Simulation summary

formula & system & theory & remark & result \\
\hline
N vacancy with added H and F near the interface of Si3N4 on Si(001) & 0.1 Å into the Si from interface 1 & DFT-HSE06 & one site in one model; one charge is only metastable; this method missed its lab check & thermodynamic transition level ε(0/-1) relative to the Si valence band maximum 1.27 eV \\
B_Si in the vicinity of the HfO$_{2}$/Si(001) interface & 0.0 Å into the amorphous HfO2 from interface 1, the upper (001) face of Si against HfO2 & HISS & one site in one model; a metastable level in HSE06; the same calculation in HSE06 missed its lab check & thermodynamic transition level ε(0/-1) relative to the Si valence band maximum 0.69 eV \\
O vacancy close to the Si(001)/HfSiO$_{4}$ interface & 2.9 Å into the amorphous HfSiO4 from interface 2, the lower (001) face of Si against HfSiO4, at a site bonded to 3 Hf & HISS & one site in one model; one charge is only metastable; includes a wider rearrangement of the stack; the carrier is trapped on other atoms nearby; not converged with the cell's size; the same calculation in HSE06 missed its lab check & thermodynamic transition level ε(+1/0) relative to the Si valence band maximum -0.01 eV \\
V_O+H near the SiO$_{2}$-on-Si(001) interface (model 3) & 0.3 Å into the Si from interface 1 & TASK & one site in one model; a metastable level in HSE06; the same calculation in HSE06 missed its lab check & thermodynamic transition level ε(+1/0) relative to the Si valence band maximum 0.62 eV; thermodynamic transition level ε(0/-1) relative to the Si valence band maximum 0.51 eV \\
a Si vacancy near the interface of Al2O3 on Si(001) & 4.6 Å into the Si from interface 2, the lower (001) face of Si against Al2O3, at a site bonded to 4 Si & TASK & one site in one model; a metastable level in HSE06; a nearby site is lower; a lower state of another sort isn't counted; not converged with the cell's size; the same calculation in HSE06 missed its lab check & thermodynamic transition level ε(0/-2) relative to the Si valence band maximum 0.60 eV \\
O vacancy near the interface of a Hf$_{0.5}$Zr$_{0.5}$O$_{2}$ and SiO$_{2}$ bilayer on Si(001), Hf$_{0.5}$Zr$_{0.5}$O$_{2}$ outermost & 0.9 Å into the amorphous SiO2 from interface 2, the first interface of SiO2 with Hf0.5Zr0.5O2, at a site bonded to 1 Si + 1 Zr & DFT-HSE06 & one site in one model; one charge is only metastable; includes a wider rearrangement of the stack; this method missed its lab check & thermodynamic transition level ε(+2/+1) relative to the Si valence band maximum 3.57 eV; thermodynamic transition level (+2/+1), energy below the conduction band minimum of Si -2.45 eV; ε(+2/+1) − E$_{VBM}$, a-SiO$_{2}$ 7.12 eV; depth of the (+2/+1) defect level below the conduction band edge of amorphous SiO$_{2}$ 0.35 eV; ε(+2/+1) − E$_{VBM}$, a-Hf$_{0.5}$Zr$_{0.5}$O$_{2}$ 6.68 eV; depth of the (+2/+1) defect level below the conduction band edge of amorphous Hf$_{0.5}$Zr$_{0.5}$O$_{2}$ -1.37 eV \\
O vacancy close to the Si(001)/Si$_{4}$O$_{5}$N$_{2}$ interface & 4.8 Å into the amorphous Si4O5N2 from interface 2, at a site bonded to 2 Si & DFT-HSE06 & one site in one model; a metastable level; the carrier is trapped on other atoms nearby; its rebonding leaves an atom further out short of a bond; not converged with the cell's size; this method missed its lab check & thermodynamic transition level ε(+2/+1) relative to the Si valence band maximum 0.21 eV; thermodynamic transition level (+2/+1), energy below the conduction band minimum of Si 0.91 eV; ε(+2/+1) − E$_{VBM}$, a-Si$_{4}$O$_{5}$N$_{2}$ 2.58 eV; depth of the (+2/+1) defect level below the conduction band edge of amorphous Si$_{4}$O$_{5}$N$_{2}$ 3.43 eV \\
interstitial H near the interfaces of the ZrO$_{2}$/SiO$_{2}$/Si(001) structure & 0.3 Å into the amorphous SiO2 from interface 4, the lower (001) face of Si against SiO2, bonded to 1 O at charge +1, bonded to 1 Si at charge -1 & DFT-HSE06 & one site in one model; one charge is only metastable; its depth differs with its charge; this method missed its lab check & thermodynamic transition level ε(0/-1) relative to the Si valence band maximum -0.29 eV; thermodynamic transition level (0/-1), energy below the conduction band minimum of Si 1.42 eV; ε(0/-1) − E$_{VBM}$, a-ZrO$_{2}$ 3.01 eV; depth of the (0/-1) defect level below the conduction band edge of amorphous ZrO$_{2}$ 2.05 eV; ε(0/-1) − E$_{VBM}$, a-SiO$_{2}$ 3.48 eV; depth of the (0/-1) defect level below the conduction band edge of amorphous SiO$_{2}$ 3.99 eV \\